According to harmonic transition-state theory on RPBE//rev-vdW-DF2, AlHF2(ads) → AlF2(ads) + H(ads) on IrAl(110) with mixed Al/Ir termination has a log10 of the reverse rate coefficient in s⁻¹ per surface site at 300 °C, for unit coverages of the reacting species of 11.6 and a log10 of the reactive sticking coefficient at 300 °C of 0.0.
At the harmonic transition-state theory on r2SCAN+rVV10//rev-vdW-DF2 level, bromine transfer from adsorbed SiH2Br to the Si-terminated (10-11) surface of hexagonal MoSi2 to form adsorbed SiH2 (remark: the same calculation in rev-vdW-DF2 missed its lab check on barriers; the surface itself rearranges) shows a log10 of the reverse rate coefficient in s⁻¹ per surface site at 300 °C, for unit coverages of the reacting species of 4.7.
According to harmonic transition-state theory on optB88-vdW//rev-vdW-DF2, TiF4(ads) + AlH2(ads) → AlH2F(ads) + TiF3(ads) on Al-terminated γ-TiAl(110) (remark: the same calculation in rev-vdW-DF2 missed its lab check on barriers; a bond is so stretched that an adsorbate may be little more than its pieces) has a log10 of the reverse rate coefficient in s⁻¹ per surface site at 300 °C, for unit coverages of the reacting species of 10.6.
According to harmonic transition-state theory on optB88-vdW//rev-vdW-DF2, Ru(acac)3* → Ru(acac)2* + acac* on Ru(0001) (acac: acetylacetonate) (remark: the same calculation in rev-vdW-DF2 missed its lab check on barriers; DFT didn't follow the whole path) has a log10 of the reverse rate coefficient in s⁻¹ per surface site at 300 °C, for unit coverages of the reacting species of -2.2 and a log10 of the reactive sticking coefficient at 300 °C of 0.0.
At the harmonic transition-state theory on RPBE//rev-vdW-DF2 level, the reaction MoHCp(CO)* → MoCp(CO)* + H* on Mo(110) (remark: close to its periodic image, so may depend on the cell's size) shows a log10 of the reverse rate coefficient in s⁻¹ per surface site at 300 °C, for unit coverages of the reacting species of 13.1.
At the harmonic transition-state theory on optB88-vdW//rev-vdW-DF2 level, WBr5* + H* → WBr4* + HBr* on Si-terminated tetragonal WSi2(112) (remark: the same calculation in rev-vdW-DF2 missed its lab check on barriers; the surface itself rearranges) shows a log10 of the reverse rate coefficient in s⁻¹ per surface site at 300 °C, for unit coverages of the reacting species of 6.6.
At the harmonic transition-state theory on RPBE//rev-vdW-DF2 level, the reaction Rh(cod)(Cp)* + O* → Rh(cyclo[CH2CH2CHCHCH2CHCHCH])(Cp)* + OH* on Rh(111) (cod: 1,5-cyclooctadiene) (remark: a bond is so stretched that an adsorbate may be little more than its pieces; DFT didn't follow the whole path) shows a log10 of the reverse rate coefficient in s⁻¹ per surface site at 300 °C, for unit coverages of the reacting species of -1.2.
According to harmonic transition-state theory on RPBE//rev-vdW-DF2, the reaction Co(EtCp)* + H* → Co* + EtCpH* on Al/Co-terminated CoAl(110) (EtCpH: 1-ethylcyclopentadiene) (remark: may include the slab's own magnetism; the program warned about an electronic state; the saddle is only one stage's, and another may be higher; DFT didn't follow the whole path) has a log10 of the reverse rate coefficient in s⁻¹ per surface site at 300 °C, for unit coverages of the reacting species of 4.0.
At the harmonic transition-state theory on RPBE//rev-vdW-DF2 level, the cyclopentadienyl detachment step on Al–Sc-terminated Al3Sc(111) (Al(CH3CH(CH2)CH3)2(Cp)* → Al(CH3CH(CH2)CH3)2* + (Cp)*) shows a log10 of the reverse rate coefficient in s⁻¹ per surface site at 300 °C, for unit coverages of the reacting species of 1.1 and a log10 of the reactive sticking coefficient at 300 °C of -10.5.
According to harmonic transition-state theory on RPBE//rev-vdW-DF2, the elementary step CH3I* + * → CH3* + I* on Cu(111) has a log10 of the reverse rate coefficient in s⁻¹ per surface site at 300 °C, for unit coverages of the reacting species of 0.5 and a log10 of the reactive sticking coefficient at 300 °C of -9.8.
According to harmonic transition-state theory on rev-vdW-DF2, the surface reaction chain-C6(ads) → 2 CCC(ads) on the Si-terminated (111) surface of NiSi2 (chain-C6: a chain of bare carbon atoms) (remark: this method missed its lab check on barriers; a much lower path may exist) has a log10 of the reverse rate coefficient in s⁻¹ per surface site at 300 °C, for unit coverages of the reacting species of 4.9.
At the harmonic transition-state theory on RPBE//rev-vdW-DF2 level, SiF3I* ⟶ SiF2I* + F* at the Ni-terminated (100) facet of δ-phase Ni2Si (lattice constants b < a < c) (remark: a bond is so stretched that an adsorbate may be little more than its pieces; DFT didn't follow the whole path) shows a log10 of the reverse rate coefficient in s⁻¹ per surface site at 300 °C, for unit coverages of the reacting species of -1.0.
At the harmonic transition-state theory on RPBE//rev-vdW-DF2 level, the reaction Ti(N(CH3)2)3(Cp)* → Ti(N(CH3)2)3* + (Cp)* on Si-terminated C54-TiSi2(111) (remark: the surface itself rearranges; a much lower path may exist; DFT didn't follow the whole path) shows a log10 of the reverse rate coefficient in s⁻¹ per surface site at 300 °C, for unit coverages of the reacting species of 2.9.
According to harmonic transition-state theory on RPBE//rev-vdW-DF2, formation of cyclo[C(CH3)CH2CH2CH2CH2]* and H* from cyclo[CH(CH3)CH2CH2CH2CH2]* on the Ir(211) facet has a log10 of the reverse rate coefficient in s⁻¹ per surface site at 300 °C, for unit coverages of the reacting species of 3.6 and a log10 of the reactive sticking coefficient at 300 °C of -12.0.
At the harmonic transition-state theory on optB88-vdW//rev-vdW-DF2 level, the AlH(CH3)2I* + Cu* -> Al(CH3)2I* + CuH* step on the Al-terminated θ-CuAl2(001) slab (remark: the same calculation in rev-vdW-DF2 missed its lab check on barriers; only an estimate, as no saddle converged) shows a log10 of the reverse rate coefficient in s⁻¹ per surface site at 300 °C, for unit coverages of the reacting species of 3.1.
According to harmonic transition-state theory on rev-vdW-DF2, the reaction MoCp(NH)* → Mo(NH)* + (Cp)* on Mo/N-terminated β-Mo2N(001) (remark: this method missed its lab check on barriers; the program warned about an electronic state; the saddle has no imaginary mode on a rigid slab; close to its periodic image, so may depend on the cell's size; a much lower path may exist; DFT didn't follow the whole path) has a log10 of the reverse rate coefficient in s⁻¹ per surface site at 300 °C, for unit coverages of the reacting species of 7.5.
At the harmonic transition-state theory on optB88-vdW//rev-vdW-DF2 level, the transfer of N(CH3)2 from adsorbed Nb(N(CH3)2) onto the Si-terminated NbSi2(10-12) surface leaving Nb as an adatom (remark: the same calculation in rev-vdW-DF2 missed its lab check on barriers; the surface itself rearranges) shows a log10 of the reverse rate coefficient in s⁻¹ per surface site at 300 °C, for unit coverages of the reacting species of 6.2.
At the harmonic transition-state theory on rev-vdW-DF2 level, the reaction cyclo[CH(SiI2)CHCHCHCH]* → cyclo[CH(SiI)CHCHCHCH]* + I* on Co/Si-terminated CoSi(100) (remark: this method missed its lab check on barriers) shows a log10 of the reverse rate coefficient in s⁻¹ per surface site at 300 °C, for unit coverages of the reacting species of 8.5.
At the harmonic transition-state theory on rev-vdW-DF2 level, CoH(PF3)2* → CoH(PF3)* + PF3* on Co(0001) (remark: this method missed its lab check on barriers; a ligand is bound by another atom than usual; an earlier saddle may be higher; the saddle is mainly another motion than the bond's breaking) shows a log10 of the reverse rate coefficient in s⁻¹ per surface site at 300 °C, for unit coverages of the reacting species of 6.8.
According to harmonic transition-state theory on r2SCAN+rVV10//rev-vdW-DF2, the elementary step Zn(C2H5)Cl* + * → Zn(C2H5)* + Cl* on W(110) (remark: the same calculation in rev-vdW-DF2 missed its lab check on barriers; no saddle, as the path falls straight to the products; a reactant or product has no intact minimum) has a log10 of the reverse rate coefficient in s⁻¹ per surface site at 300 °C, for unit coverages of the reacting species of 3.9.
According to harmonic transition-state theory on optB88-vdW//rev-vdW-DF2, the surface reaction Ti(NH3)Br3_ads → TiBr3_ads + NH3_ads at the N/Ti-terminated (100) surface of TiN (remark: the same calculation in rev-vdW-DF2 missed its lab check on barriers; a lower minimum than the products' lies just after the saddle) has a log10 of the reverse rate coefficient in s⁻¹ per surface site at 300 °C, for unit coverages of the reacting species of 8.2.
At the harmonic transition-state theory on rev-vdW-DF2 level, SiH3SiH2SiH2* → SiH3SiH2* + SiH2* on Si-terminated CoSi2(111) (remark: this method missed its lab check on barriers; a bond is so stretched that an adsorbate may be little more than its pieces) shows a log10 of the reverse rate coefficient in s⁻¹ per surface site at 300 °C, for unit coverages of the reacting species of 1.7.
According to harmonic transition-state theory on r2SCAN+rVV10//rev-vdW-DF2, Ta(CH3)Cl2* → TaCl2* + CH3* on Si-terminated TaSi2(10-12) (remark: the same calculation in rev-vdW-DF2 missed its lab check on barriers) has a log10 of the reverse rate coefficient in s⁻¹ per surface site at 300 °C, for unit coverages of the reacting species of 2.9.
According to harmonic transition-state theory on rev-vdW-DF2, the reaction cyclo[CH(SiI3)CHCHCHCH]* → (Cp)* + SiI3* on Sc/Si-terminated ScSi(010) (axes c < a < b) (remark: this method missed its lab check on barriers; the program warned about an electronic state; it probably has a faster way to split; only an estimate, as no saddle converged; a reactant or product has no intact minimum) has a log10 of the reverse rate coefficient in s⁻¹ per surface site at 300 °C, for unit coverages of the reacting species of -17.9.
At the harmonic transition-state theory on RPBE//rev-vdW-DF2 level, SiH2I2_ad → SiH2I_ad + I_ad on PtSi (011) (Si-terminated, axes b < a < c) shows a log10 of the reverse rate coefficient in s⁻¹ per surface site at 300 °C, for unit coverages of the reacting species of -2.0 and a log10 of the reactive sticking coefficient at 300 °C of -8.1.